[DFT-HSE06] CuZnVO₄ [Cmcm]: theoretical energy band gap = 2.63 eV
[DFT (LDA)] Li4OI2 [I4/mmm]: cell volume per atom = 16.9 A^3/atom
[r²SCAN+D3(BJ)] ICl [Cmcm]: frequency of the lowest Γ-point optical mode (negative values denote imaginary frequencies) = 54.43 cm^-1
[r²SCAN+D3(BJ)-ATM] YSc₅Al₄ [P4/mmm] (remark: doubtful: the average over energy may be far from the value at the Fermi level itself, and can even change the other way): DOS within ~0.2 eV of EF = 0.661 states/eV per atom
[DFT-r2SCAN] Ga₃InNAs₃ [Pmm2]: formation enthalpy = -0.22 eV per atom
[DFT-r2SCAN] bismuth oxysulphide (Bi₂O₂S) [P3̄m1]: cell volume per atom = 18.5 A^3/atom
[DFT-r2SCAN] MgAgAl [Cmcm], at the lattice parameters of MgCuAl (remark: doubtful: a control may not isolate what it is meant to, or may not be quite as described): room-temperature resistivity = 12.1 micro-ohm cm
[DFT-HSE06] SrCu₂ [Fd3̄m]: theoretical energy band gap = 0.00 eV
[DFT-HSE06] CuNiSn₄ [P4/mmm]: formation enthalpy = -0.05 eV per atom
[DFT-r2SCAN] Ti₄In₃ [P6/mmm]: phonon resistivity ρph perpendicular to c at room temperature = 39.42 micro-ohm cm, phonon-limited electrical resistivity ρc at room temperature = 15.08 micro-ohm cm, electron-phonon coupling parameter = 0.260, electron mean free path at room temperature = 8.746 nm
[PET-OMat-S (machine-learned potential)] InGa₂Al₃As₄Sb₂ [Cm]: longitudinal acoustic velocity (polycrystalline average) = 4.561 km/s, transverse sound velocity vt of the polycrystalline aggregate = 2.599 km/s, Debye temperature (elastic) = 287.9 K
[PET-MAD-S 1.6 (machine-learned potential)] CdZn₅S₄Se₂ [P3m1]: GH = 28.15 GPa, VRH Young's modulus = 74.03 GPa, elastic constant C11 = 105.6 GPa, elastic constant C12 = 49.68 GPa, elastic constant C13 = 40.70 GPa, elastic constant C33 = 127.7 GPa
[DFT (LDA)] SrPbAs [Cmcm]: DOS within ~0.2 eV of EF = 0.387 states/eV per atom
[DFT-r2SCAN] Ca₂MgN₂ [C2/m], +1% (001) biaxial strain, out-of-plane dimension fixed: frequency of the lowest Γ-point optical mode (negative values denote imaginary frequencies) = 143.3 cm^-1
[PET-MAD-S 1.6 (machine-learned potential)] TiTa2Mo [P4/mmm]: GH = 57.37 GPa, VRH Young's modulus = 151.9 GPa, elastic constant C11 = 225.2 GPa, elastic constant C12 = 100.9 GPa, elastic constant C13 = 116.2 GPa, elastic constant C33 = 178.5 GPa
[DFT-PBEsol] double perovskite strontium aluminum tantalate [Fm3̄m], +3% (110) biaxial strain, out-of-plane dimension fixed: total energy per atom referenced to zero strain = 26.86 meV per atom, average in-plane stress (tensile positive) = 11.38 GPa